First-principles data

| crystal | space group | system | theory | remark | result |
|---|---|---|---|---|---|
| clean W(110) surface | - | bis(cyclopentadienyl)dimethylhafnium adsorbed on a full inhibitor layer of butanal (bound by butanal → C4H7O* + ½ H2; 4.0 per nm²), cell footprint 1.48 nm², gas pressure set to 10 Pa | transition-state theory on r2SCAN+rVV10 | not checked against measurements; with estimated vibrations | log10 of the equilibrium fractional coverage by the intact molecule at 250 °C, ignoring reactions -9.8 |
| gas-phase dissociation GeCl2(NEt2)⁺ → GeCl2⁺ + NEt2 | - | - | ωB97M-V//ωB97X-D3(BJ) | not checked against measurements; the ion is at best metastable | dissociation energy at 0 K 4.04 eV |
| Si (silicon) | - | aluminum at a substitutional site, charge state -1 | DFT (PBEsol) | - | on-site IFC of Al (isotropic) 11.1 eV/Å² |
| Σ39 (752)[-111] symmetric tilt grain boundary in fcc Cu | - | - | PBEsol + Landauer transport | the same calculation in r2SCAN missed its lab check | Sharvin-corrected specific resistance 0.145 fΩ m²; R̄ 14.3 %; Landauer conductance per unit area 0.9875 ×10¹⁵ S/m² |
| near-interfacial V_O in an amorphous Al2O3/InGaZnO4 bilayer, both layers amorphous | - | 1.4 Å into the amorphous Al2O3 from interface 2, total charge +1, reaction: H in the O vacancy → the vacancy + H on a nearby anion | r2SCAN + harmonic transition-state theory | one path at one site in one model; only H's modes are counted; no tunnelling; not checked against measurements | k_H/k_D for the forward reaction at 125 °C 2.1; k_H/k_D for the forward reaction at 400 °C 1.7 |
| am-In2O3 | - | O atom (bonded to 3 In; 3.03 Å from the defect) at an O vacancy holding one H (charge +1; as H on metal; the missing O was bonded to 3 In; nearest metals In at 2.3 Å, In at 2.7 Å, In at 2.8 Å, In at 2.8 Å and In at 3.6 Å) | DFT (r2SCAN) | such values missed their lab check; a learned potential made the glass | electric quadrupole coupling constant C_Q of the O-17 nucleus 5.28 MHz; quadrupolar asymmetry parameter η_Q 0.33 |
| PtCl2* on Si-terminated PtSi(011) (setting with b < a < c) | - | - | detailed balance with unit sticking on optB88-vdW//rev-vdW-DF2 | the same calculation in rev-vdW-DF2 missed its lab check on binding energies | log₁₀ of the desorption rate coefficient in s⁻¹ at 200 °C -29.2; log₁₀ of the desorption rate coefficient in s⁻¹ at 300 °C -21.3; log₁₀ of the desorption rate coefficient in s⁻¹ at 400 °C -15.8 |
| SrRu2As2 | I4/mmm, No. 139 | r2SCAN-relaxed structure | LAK + Boltzmann transport with a constant relaxation time | the same calculation in r2SCAN missed its lab check on Hall coefficients for a constant mean free path; the mean Hall coefficient's sign depends on the scattering that is assumed | low-field Hall coefficient R_0 for H ∥ a at T = 295 K 4.73 ×10⁻¹⁰ m³/C; ordinary weak-field Hall coefficient at 295 K with the field along the c axis (negative for electron-like carriers) -9.20 ×10⁻¹⁰ m³/C; ordinary ⟨R_H⟩ (295 K, B → 0, orientation average) 0.084 ×10⁻¹⁰ m³/C |